Formula  Space group  Method  Formation energy per atom [eV atom⁻¹]
La₂Yb₂Te₅  Pnma, #62  r2SCAN+rVV10  -1.83
GdBiO₃  Cc, #9  r²SCAN  -2.42
ordered Sn₀.₇₅Ge₀.₂₅  P4̄m2, #115  r²SCAN  0.04
Rb2HgSnTe4  I-42m  r2SCAN+rVV10  -0.70
Rb6Hg3PbSn2  Cmcm  r2SCAN+rVV10  -0.25
IrTeO₆  R3̄, #148  r²SCAN  -0.69
GaRhF₆  R3̄, #148  r²SCAN  -2.33
Sr₅GeP₂  C2/c, #15  r²SCAN  -1.03
FeGaRh2O6  R3  r2SCAN+U  -1.42
FeNiAs₂  P2₁/m, #11  r²SCAN  -0.18
CaMgCu₄  F4̄3m, #216  r²SCAN  -0.12
Zn3SnSe5  C2221  r2SCAN+rVV10  -0.68